Computed values

compound & space group & case & functional & remark & result \\
\hline
tetragonal intermetallic CdZrZn & No. 129 & - & HSEsol & - & calculated band gap 0.00 eV \\
tetragonal LiSr2AgO4 (lithium strontium silver oxide) & No. 123 & - & HSE06 hybrid DFT & - & calculated smallest direct gap 2.219 eV \\
orthorhombic Zn2Hg2SSeTe2 & No. 42 & - & r2SCAN meta-GGA & - & density 6.683 g/cm³; mean distance to the nearest neighbour 2.518 Å; lattice constant a 8.490 Å; lattice constant b 8.628 Å; lattice constant c 12.19 Å; mean distance from Hg to its 4 nearest neighbours 2.722 Å \\
In4AlPAs4 & R3m & -3% uniaxial strain along [11-20] & HSE06 hybrid DFT & - & lowest optical phonon at the zone centre (negative if imaginary) 35.06 cm⁻¹ \\
rhombohedral molybdenum triboride & No. 166 & biaxial ε∥ = +0.8%, (0001) plane & HSE12s & - & density of states within about 0.2 eV of the Fermi level 0.098 states/eV per atom; energy relative to the unstrained cell 2.264 meV/atom; mean in-plane stress, positive in tension 5.070 GPa \\
hexagonal NaCaLuH6 (sodium calcium lutetium hydride) & No. 174 & biaxial ε∥ = -0.5%, (0001) plane & r2SCAN meta-GGA & - & static permittivity 11.6 \\
Ba4SeTe3 & Pmmm & - & r2SCAN+D4 & without LO-TO splitting & top optical phonon 123 cm-1 \\
tetragonal CsRbH2Cl4 & No. 97 & - & r2SCAN meta-GGA & - & static permittivity 8.1 \\
orthorhombic Co2HfSi2 (cobalt hafnium silicide) & No. 69 & - & PBEsol+DMFT & - & largest lasting moment of a d shell in the paramagnet 0.139 μB; largest instantaneous moment of a d shell 1.347 μB; mass enhancement of the quasiparticles 1.237 \\
orthorhombic KNaMgZnP2 & No. 25 & - & DFT (PBEsol) & - & calculated band gap 0.94 eV \\
cubic intermetallic TaNb & No. 227 & - & r2SCAN meta-GGA & - & energy of formation 0.01 eV/atom \\
cubic Hf3SiO8 & No. 215 & keeping the Hf3GeO8 lattice & HSE06 hybrid DFT & - & calculated smallest direct gap 5.957 eV \\
triclinic BeZnSn2P2As2 & No. 1 & - & HSE06 hybrid DFT & - & calculated band gap 1.50 eV \\
monoclinic In2Ga2AsSbP2 & No. 6 & - & MS2 & - & mean electron mass 0.07 m_e \\
tetragonal intermetallic CoMn3Ni4 & No. 123 & - & MACE-MPA-0 (machine-learned potential) & not the ground state & volume 11.7 Å³/atom \\
rhombohedral CaIn2SnO6 (calcium indium tin oxide) & No. 146 & biaxial ε∥ = -0.75%, (10-10) plane & MS-PBEl & - & calculated band gap 2.17 eV \\